Calculations on ordered Si₀.₇₅Ge₀.₂₅C in P4̄3m with GW (G0W0@PBE) yield a calculated E_gap of 2.38 eV.

Calculations on the TiCuAl₂(100) surface in Pmn2₁ (d_slab = 6.2 Å) with GGA-PBEsol yield a calculated E_gap of 0.00 eV.

With PW91, we obtain for a (010)-oriented film of titanium monosilicide (t ≈ 12 Å, outermost Ti atoms replaced with V) a calculated E_gap of 0.00 eV.

With rev-vdW-DF2, we obtain for a sheet of Sc4SeTe5 in Cm (1 layer) a calculated E_gap of 0.45 eV.

Calculations on the wurtzite cadmium sulphide(101̄0) surface (d_slab = 10.7 Å) with HSE yield a calculated E_gap of 2.46 eV. Measurements on bulk CdS (wurtzite, P63mc) find a band gap of 2.42 eV (at Γ).

With HSE06@PBE, we obtain for the c-silicon(111) surface (12.6 Å thick hydrogen-passivated film) a calculated E_gap of 1.60 eV. In the lab, bulk Si (diamond structure, Fd-3m) shows a band gap of 1.12 eV.

Calculations on the (11-20) surface of PbSnSSe in R3m (8.5 Å film) with HSE yield a calculated E_gap of 1.59 eV.

Calculations on the (100) surface of SrZrO3 in Pnma (8.7 Å film) with PW91 yield a calculated E_gap of 3.56 eV.